DFT results

Task: estimate the DFT-PBEsol result for the band of the rock of CH2 bonded to C and N (mixed with the rock of CH3 bonded to C; 2 modes per cell) at the reacting site after the step O-H* + SiMe3(NEt2) → O-SiMe2(NEt2)* + CH4 on α-cristobalite SiO2(101) with a single-silanol density of 4.9 nm⁻² (cell area 1.6 nm²) (remark: not checked against measurements; the product may have lower forms).
Answer: infrared intensity (per cell, field normal to the surface) 1.7 km/mol